First-principles data

crystal  space group  method  remark  result
InSbSe<sub>3</sub>  Cmc2<sub>1</sub>  r2SCAN+rVV10  elastically unstable  elastic constant (C44) -6.2 GPa; elastic constant (C55) 28.2 GPa; elastic constant (C66) 17.6 GPa
Ba<sub>2</sub>AgAu<sub>4</sub>Zn<sub>3</sub>  P-4m2  DFT-r2SCAN  -  states at Fermi level with spin-orbit coupling 0.41 per eV per atom